Computed values

GFN1-xTB (tight binding) run on tungsten titanium selenide WTiSe₄ (#187) (remark: doubtful: it relaxed to a cell whose proportions differ from the given one's by over 8%) finished: DOS within ~0.2 eV of EF = 0.796 states/eV per atom
PBE run on intermetallic PrYAl₄ (#216) finished: DOS within ~0.2 eV of EF = 1.712 states/eV per atom, spin polarisation of the electronic states near the Fermi level = 61.31 %, maximum spin magnetic moment on a single atom = 2.031 Bohr magnetons
PBEsol run on CNZr₂ (#166) finished: DOS within ~0.2 eV of EF = 0.253 states/eV per atom, mean magnitude of the group velocity on the Fermi surface = 8.262 10⁵ m/s
AM05 run on Pt2GeSi (Pmn21), +0.75% biaxial strain in the (010) plane (remark: doubtful: the k-mesh, or the interpolation on it, may be too coarse) finished: DOS within ~0.2 eV of EF = 0.250 states/eV per atom
LDA run on intermetallic RuCoNi₂Al₄ (#166), -0.8% biaxial strain in the (0001) plane finished: DOS within ~0.2 eV of EF = 0.665 states/eV per atom, maximum spin magnetic moment on a single atom = 0.000 Bohr magnetons
PBEsol run on bcc silver finished: DOS within ~0.2 eV of EF = 0.279 states/eV per atom, mean magnitude of the group velocity on the Fermi surface = 13.74 10⁵ m/s, elastic stiffness coefficient c11 = 110.4 GPa, elastic stiffness coefficient c12 = 121.1 GPa, elastic stiffness coefficient c44 = 67.62 GPa
WC run on titanium molybdenum carbide TiMo₃C₄ (#12) finished: DOS within ~0.2 eV of EF = 0.439 states/eV per atom
PBE run on calcium magnesium hafnium phosphide CaMgHf₂P₄ (#123), +2.25% shear strain between [110] and [001] (remark: doubtful) finished: DOS within ~0.2 eV of EF = 0.236 states/eV per atom
PBE run on HfVN2 (P4/mmm) (remark: not the ground state) finished: DOS within ~0.2 eV of EF = 0.699 states/eV per atom, mean magnitude of the group velocity on the Fermi surface = 3.636 10⁵ m/s, spin polarisation of the electronic states near the Fermi level = 49.66 %, maximum spin magnetic moment on a single atom = 1.350 Bohr magnetons
RPBE run on tin molybdenum selenide SnMoSe₄, freestanding sheet, +2.4% uniaxial strain in its plane, at right angles to a shortest lattice vector, other dimensions held finished: DOS within ~0.2 eV of EF = 0.343 states/eV per atom
AM05 run on AgIn (P-6m2), on the lattice of AgAl finished: DOS within ~0.2 eV of EF = 0.199 states/eV per atom, mean magnitude of the group velocity on the Fermi surface = 12.38 10⁵ m/s
PBEsol run on titanium tribromide (TiBr₃), freestanding sheet, -0.75% uniaxial strain along a shortest lattice vector finished: DOS within ~0.2 eV of EF = 0.497 states/eV per atom, spin polarisation of the electronic states near the Fermi level = 99.67 %, maximum spin magnetic moment on a single atom = 0.774 Bohr magnetons, strain-induced change in total energy = 0.203 meV/atom, σ2D (uniaxial, tensile positive) = -0.225 N/m
LDA run on intermetallic Ni₃Ag₃Al₂ (#25), -1% biaxial strain in the (001) plane finished: DOS within ~0.2 eV of EF = 0.498 states/eV per atom, strain-induced change in total energy = 1.757 meV/atom, avg. in-plane stress (+ = tension) = -2.227 GPa
r2SCAN run on zirconium nitride (ZrN) (#194), +1% uniaxial strain along [0001], other dimensions held finished: DOS within ~0.2 eV of EF = 0.279 states/eV per atom, strain-induced change in total energy = 1.981 meV/atom, uniaxial stress (tension positive) = 5.386 GPa
LDA (VWN) run on Ge₃Ni₂Pd₂Si (#6) finished: DOS within ~0.2 eV of EF = 0.326 states/eV per atom
PBEsol run on Fe2AsI, sheet, +1% uniaxial strain in its plane, at right angles to a shortest lattice vector finished: DOS within ~0.2 eV of EF = 0.612 states/eV per atom, spin polarisation of the electronic states near the Fermi level = -10.51 %, maximum spin magnetic moment on a single atom = 2.544 Bohr magnetons
r2SCAN run on intermetallic InSn₃ (#225) finished: DOS within ~0.2 eV of EF = 0.571 states/eV per atom
LDA run on W4MoC5 (Cm), -2% uniaxial strain along [010] finished: DOS within ~0.2 eV of EF = 0.162 states/eV per atom
PBE+D3 run on AlAsInN (#25), -0.75% biaxial strain in the (001) plane (remark: doubtful: the k-mesh, or the interpolation on it, may be too coarse) finished: DOS within ~0.2 eV of EF = 0.270 states/eV per atom
LDA run on L12 PbPt₃ (#221) finished: DOS within ~0.2 eV of EF = 0.292 states/eV per atom, mean magnitude of the group velocity on the Fermi surface = 2.919 10⁵ m/s
PBE run on ordered Hf₀.₇₅Ti₀.₂₅N (#25), -1.5% uniaxial strain along [001] (remark: doubtful) finished: DOS within ~0.2 eV of EF = 0.297 states/eV per atom
PBEsol run on AlCu (P21/m), +2% biaxial strain in the (010) plane finished: DOS within ~0.2 eV of EF = 0.223 states/eV per atom, avg. in-plane stress (+ = tension) = 3.277 GPa
r2SCAN+rVV10 run on bismuth-I, at 3 GPa (remark: doubtful) finished: DOS within ~0.2 eV of EF = 0.046 states/eV per atom
r2SCAN run on VPBr, sheet, +1% biaxial strain in its plane finished: DOS within ~0.2 eV of EF = 0.558 states/eV per atom, maximum spin magnetic moment on a single atom = 0.434 Bohr magnetons
LDA run on AlCN₂Ta₂ (#6) finished: DOS within ~0.2 eV of EF = 0.350 states/eV per atom
rev-vdW-DF2 run on CoNiGeSi (P21), -2% biaxial strain in the (001) plane finished: DOS within ~0.2 eV of EF = 0.430 states/eV per atom
PBE run on FeB-type NiY, -0.8% biaxial strain in the (001) plane finished: DOS within ~0.2 eV of EF = 0.750 states/eV per atom
vdW-DF-C09 run on gallium nitride Ga₄N (#221) finished: DOS within ~0.2 eV of EF = 0.468 states/eV per atom
r2SCAN run on Mg₄Sb₂Se (#123), on the lattice of Mg4As2Se finished: DOS within ~0.2 eV of EF = 0.333 states/eV per atom
r2SCAN run on In₄N₂PSb (#8), +1% biaxial strain in the (001) plane finished: DOS within ~0.2 eV of EF = 0.183 states/eV per atom, strain-induced change in total energy = 1.374 meV/atom, avg. in-plane stress (+ = tension) = 0.915 GPa
PW91 run on intermetallic TiTa (#123) finished: DOS within ~0.2 eV of EF = 1.564 states/eV per atom
PBEsol run on molybdenum monoarsenide (MoAs) (#109), on the lattice of NbAs finished: DOS within ~0.2 eV of EF = 0.770 states/eV per atom, mean magnitude of the group velocity on the Fermi surface = 3.274 10⁵ m/s